{"formula": "gaseous GaBr3(OMe2)", "case": "name: tribromo(dimethyl ether)gallium", "xc": "ωB97M-V//ωB97X-D3(BJ)", "change in the cation's energy on relaxing from the neutral's geometry [eV]": -0.81}
{"formula": "intermetallic Os₂Al₃", "sg": "I4/mmm, no. 139", "case": "Al-rich by 0.2 at.%", "xc": "RPBE + dilute-defect thermodynamics", "remark": "the same calculation in r2SCAN missed its lab check on diffusion in compounds; a lower path may exist; uses lower magnetic states in which it wasn't relaxed", "effective activation energy at 300 °C of diffusion by the Al antisite-vacancy pair, formation plus migration (along c) [eV]": 3.25, "effective activation energy at 300 °C of diffusion by the Os antisite-vacancy pair, formation plus migration (along c) [eV]": 7.36, "effective activation energy at 300 °C of diffusion by the divacancy, formation plus migration (along c) [eV]": 6.31, "effective activation energy at 300 °C of diffusion by the Al interstitial, formation plus migration (along c) [eV]": 6.16, "effective activation energy at 300 °C of diffusion by the Os interstitial, formation plus migration (along c) [eV]": 7.81}
{"formula": "Hf₀.₂₅Zr₀.₇₅O₂, polar orthorhombic Pca21 structure, O sublattice 6.25% vacant with no charge compensation", "case": "relaxed lattice parameters and positions (zero stress), one Zr₂₄Hf₈O₆₀ SQS, no configurational averaging", "xc": "DFT (PBEsol)", "remark": "not checked against measurements", "lattice constant a [Å]": 5.242, "lattice constant b [Å]": 5.045, "lattice constant c [Å]": 5.032}
{"formula": "organosilicate glass (SiCOH) with 25% of its bridges as Si-CH₂-Si (Si₃₂C₁₆O₄₈H₃₂ model)", "case": "reaction Si-O + H2 → Si-H + H-O of one molecule with one Si-O bond, lowest obtained in a survey of bonds of the same type", "xc": "PBE0-D3(BJ) on r2SCAN+rVV10 geometries", "remark": "the same calculation in r2SCAN+rVV10 missed its lab check on reaction energies; the glass is a bond-switching model", "reaction energy (from the free gas and the empty glass, negative if favourable) [eV]": 0.73}